Calculated properties

* hcp Co, (10-10) facet, slab thickness = 12.8 Å: DFT (r2SCAN) (remark: doubtful: it includes the strain energy of another functional's geometry) surface energy per unit area 2.39 J/m² [experiment: Co (β (HCP), P63/mmc): mean surface energy = 2.1 J/m²]
* NiSi2 (space group Fm-3m), (111) surface, 12.4 Å film: DFT (PBE) (remark: doubtful: it includes the strain energy of another functional's geometry) surface energy per unit area 0.97 J/m²
* beta-Ge₃N₄ (space group P6₃/m), (0001) facet, slab thickness = 4.7 Å: DFT (PBEsol) (remark: doubtful: it includes the strain energy of another functional's geometry) surface energy per unit area 2.21 J/m²
* silver tungsten oxide Ag₄WO₄ (space group I4/mmm), (110) facet, slab thickness = 9.9 Å: revTPSS (remark: doubtful: it includes the strain energy of another functional's geometry) surface energy per unit area 0.36 J/m²
* rubidium palladium carbide Rb₂PdC₂ (space group P-3m1), (11-20) facet, slab thickness = 10.7 Å: DFT (r2SCAN) surface energy per unit area 0.34 J/m²
* A-type Eu2O3 (space group P-3m1), (0001) surface, 6.0 Å film: SevenNet-0 (machine-learned potential) surface energy per unit area 0.51 J/m²
* brookite O₂Ti (space group Pbca), (010) facet, slab thickness = 4.6 Å: SevenNet-l3i5 (machine-learned potential) surface energy per unit area 0.58 J/m² [experiment: O2Ti (brookite, Pbca): mean surface energy = 1 J/m² (calorimetry)]
* Nb-W-Mo compound Nb₂WMo₂ (space group R-3m), (0001) facet, slab thickness = 4.6 Å: PET-OMat-S (machine-learned potential) surface energy per unit area 3.04 J/m²
* ordered Ge₀.₅Si₀.₅O₂ (space group C222₁), (110) facet, slab thickness = 10.0 Å: vdW-DF-cx (remark: doubtful: it includes the strain energy of another functional's geometry) surface energy per unit area 0.97 J/m²
* titanium vanadium silicide TiVSi₄ (space group Amm2), (010) facet, slab thickness = 5.2 Å: PET-OMAD-S (machine-learned potential) surface energy per unit area 2.10 J/m²
* aluminum oxide Al₂O₃ (space group R-3), (11-20) facet, slab thickness = 7.3 Å: SevenNet-l3i5 (machine-learned potential) surface energy per unit area 1.61 J/m² [experiment: Al2O3 (phase not stated): mean surface energy = 0.905 J/m² (polycrystal)]
* alpha-CdSO4 (space group Pmn21), (100) surface, 13.0 Å film: DFT (PBEsol) surface energy per unit area 0.39 J/m²
* ilmenite-type MgSnO3 (space group R-3), (0001) surface, 9.4 Å film: DFT (LDA) surface energy per unit area 1.23 J/m²
* yttrium phosphide YP (space group Fm-3m), (001) facet, slab thickness = 8.4 Å: DFT (PBEsol) surface energy per unit area 0.86 J/m²
* WTiO4 (space group P21/c), (001) surface, 9.9 Å film: PET-MAD-S 1.6 (machine-learned potential) surface energy per unit area 1.19 J/m²
* MnP-type PtSi, (010) facet, slab thickness = 5.5 Å: DFT (LDA) (remark: doubtful: it includes the strain energy of another functional's geometry) surface energy per unit area 1.87 J/m²